the gas-phase reaction CH3C(CH3)2CH3 → CH3C(CH3)CH3 + CH3 was studied in optB88-vdW//PBE0-D3(BJ), where its ΔH_298K of reaction equals 342.0 kJ mol⁻¹.
Within r2SCAN-D4//ωB97X-D3(BJ), the gas-phase formation of Sc(SiH₃)Cl₂ and HCl from ScCl₃ and SiH₄ by silylation (remark: not checked against measurements) is found to have a 298 K reaction enthalpy of 226.1 kJ mol⁻¹.
the gas-phase reaction Si(OtBu)4 + H2S → Si(OtBu)3(SH) + tBuOH was studied in ωB97M(2)//PBE0-D3(BJ) (remark: not checked against measurements), where its ΔH_298K for the reaction equals 64.2 kJ mol⁻¹.
the gas-phase reaction AlH2Et → AlH3 + C2H4 was studied in r2SCAN-D4//PBE0-D3(BJ) (remark: not checked against measurements), where its ΔH_298K for the reaction equals 127.7 kJ mol⁻¹.
Within ωB97M(2)//PBE0-D3(BJ), the gas-phase reaction HfCp(NMe2)3 + NH3 → HfCp(NH2)(NMe2)2 + HNMe2 (remark: not checked against measurements) is found to have a ΔH_298K for the reaction of 2.4 kJ mol⁻¹.
Within PW6B95-D3(BJ)//ωB97X-D3(BJ), the gas-phase reaction MoO2Cl2 + C6H5OH → MoO2(OC6H5)Cl + HCl (second reactant: a molecular model of a phenolic hydroxyl; surface modeled: an oxidised carbon mask, or a resist) (remark: not checked against measurements) is found to have a 298 K reaction enthalpy of 12.8 kJ mol⁻¹.
Within ωB97M-V//PBE0-D3(BJ), the gas-phase reaction cymene → cyclo[C(C(CH2)(CH3))CHCHC(CH3)CHCH] + H2 (cymene: p-cymene) (remark: not checked against measurements) is found to have a ΔH_298K of reaction of 120.0 kJ mol⁻¹.
Within r2SCAN-D4//PBE0-D3(BJ), the gas-phase reaction ZnMe(vinyl) → ZnHMe + C2H2 (remark: not checked against measurements) is found to have a ΔH_298K for the reaction of 171.8 kJ mol⁻¹.
the gas-phase reaction Hf(CH3)2Cp2 → Hf(CH3)2Cp + Cp was studied in RPBE//PBE0-D3(BJ) (remark: not checked against measurements), where its ΔH_298K of reaction equals 336.8 kJ mol⁻¹.
Within ωB97M-V//ωB97X-D3(BJ), the gas-phase reaction Hf(CH3O)3Cp + C6H5OH → Hf(OC6H5)(CH3O)2Cp + CH3OH (second reactant: a molecular model of a phenolic hydroxyl; surface modeled: an oxidised carbon mask, or a resist) (remark: not checked against measurements) is found to have a 298 K reaction enthalpy of -12.3 kJ mol⁻¹, a reaction Gibbs energy Δ_rG at 100 °C and 1 bar of -2.9 kJ mol⁻¹, a reaction Gibbs energy Δ_rG at 200 °C and 1 bar of 0.0 kJ mol⁻¹, a reaction Gibbs energy Δ_rG at 300 °C and 1 bar of 2.9 kJ mol⁻¹ and a reaction Gibbs energy Δ_rG at 400 °C and 1 bar of 5.9 kJ mol⁻¹.
the gas-phase reaction Al(CH3CH(CH3)O)I2 → Al(CH3)I2 + CH3CHO was studied in optB88-vdW//PBE0-D3(BJ) (remark: not checked against measurements), where its ΔH_298K of reaction equals 153.5 kJ mol⁻¹.
gas-phase ligand exchange between RuCl₂(CO)₃ and AlH₃ to form RuHCl(CO)₃ and AlH₂Cl was studied in PW6B95-D3(BJ)//ωB97X-D3(BJ) (remark: not checked against measurements), where its 298 K reaction enthalpy equals -147.3 kJ mol⁻¹.
Within optB88-vdW//PBE0-D3(BJ), the gas-phase reaction SiBr2(CH3)2 → SiBr(CH2)(CH3) + HBr (remark: not checked against measurements) is found to have a ΔH_298K of reaction of 306.0 kJ mol⁻¹.
Within optB88-vdW//PBE0-D3(BJ), the gas-phase reaction Al(Me-amd)Cl2 → Al(CH3)Cl2 + CH3NCNCH3 (Me-amd: N,N'-dimethylacetamidinate) (remark: not checked against measurements) is found to have a ΔH_298K of reaction of 259.8 kJ mol⁻¹.
the gas-phase ligand exchange Al(CH3CH(CH3)O)(CH3)2 + AlH3 → AlH(CH3)2 + AlH2(CH3CH(CH3)O) was studied in ωB97M-V//ωB97X-D3(BJ) (remark: not checked against measurements), where its 298 K reaction enthalpy equals 3.4 kJ mol⁻¹, its reaction Gibbs energy Δ_rG at 100 °C and 1 bar equals -2.9 kJ mol⁻¹, its reaction Gibbs energy Δ_rG at 200 °C and 1 bar equals -5.1 kJ mol⁻¹, its reaction Gibbs energy Δ_rG at 300 °C and 1 bar equals -7.3 kJ mol⁻¹ and its reaction Gibbs energy Δ_rG at 400 °C and 1 bar equals -9.6 kJ mol⁻¹.
the gas-phase reaction B(OEt)3 + H2S → B(OEt)2(SH) + EtOH was studied in r2SCAN-D4//PBE0-D3(BJ) (remark: not checked against measurements), where its ΔH_298K for the reaction equals 67.5 kJ mol⁻¹.